With r2SCAN, we obtain for Pt_Sc in cubic scandium(III) oxide (space group Ia-3, No. 206) (substitutional on Wyckoff letter d (multiplicity 24), surrounded by 6 oxygen atoms averaging 2.12 Å away) (remark: the spin is unsure) a m_loc(Pt), q = 0, PAW-sphere projection of 0.60 μ_B.